[TASK] H interstitial near where SiO2 meets the (1-100) face of GaN, 5.3 Å into the GaN layer from interface 1, coordination 1 N (q = +1) and 3 Ga (q = -1) (remark: one site in one model; its depth differs with its charge; the same calculation in HSE06 missed its lab check): transition level above valence band of GaN (+1/-1) = 2.34 eV
[HSE06] an N vacancy near the interface of Si3N4 on the polar faces of GaN, 1.2 Å into the amorphous Si3N4 from interface 1, the Ga face, (0001), of GaN against Si3N4 (remark: one site in one model; a metastable level; this method missed its lab check): transition level above valence band of GaN (+3/+2) = 1.16 eV
[r²SCAN] V_Ga near the Al2SiO5/(0001)-oriented GaN interface, 3.5 Å from the Al2SiO5/Ga-face GaN(0001) interface (interface 1), on the GaN side (remark: one site in one model; a metastable level in HSE06; the same calculation in HSE06 missed its lab check): transition level above valence band of GaN (0/-1) = 1.04 eV, transition level above valence band of GaN (-1/-2) = 1.40 eV
[r²SCAN] Ca on Ga's site with added H near the interface of Al2O3 on GaN(0001), 3.3 Å from the Al2O3/Ga-face GaN(0001) interface (interface 1), on the GaN side (remark: one site in one model; one charge is only metastable; involves a charge at which the stack's own anions bond to each other; its depth differs with its charge; the same calculation in HSE06 missed its lab check): transition level above valence band of GaN (+2/0) = -0.29 eV
[TASK] O vacancy decorated with 2 H atoms in the interfacial region of HfO2 on GaN(0001), 0.8 Å into amorphous HfO2 from interface 1 (Ga face, (0001), of GaN) (remark: one site in one model; one charge is only metastable; the passivant doesn't stay bonded at the defect; the same calculation in HSE06 missed its lab check): transition level above valence band of GaN (+2/+1) = 4.09 eV
[r²SCAN] Ga vacancy near the pseudomorphic Al0.25Ga0.75N/GaN(0001) interface, d = 1.6 Å from interface 1 into Al0.25Ga0.75N, the Ga face (0001) of GaN against Al0.25Ga0.75N, 4-fold N coordination (remark: one site in one model; the same calculation in HSE06 missed its lab check): transition level above valence band of GaN (0/-1) = 0.92 eV, transition level above valence band of GaN (-1/-2) = 1.28 eV, transition level above valence band of GaN (-2/-3) = 1.74 eV
[r²SCAN] an Al vacancy near the interface of pseudomorphic Al0.5Ga0.5N on GaN(0001), 1.0 Å into the Al0.5Ga0.5N from interface 2, the N face, (000-1), of GaN against Al0.5Ga0.5N, at a site bonded to 4 N (remark: one site in one model; one charge is only metastable; the defect moves or rebonds away from this site; not converged with the cell's size; the same calculation in HSE06 missed its lab check): transition level above valence band of GaN (+4/+3) = -0.53 eV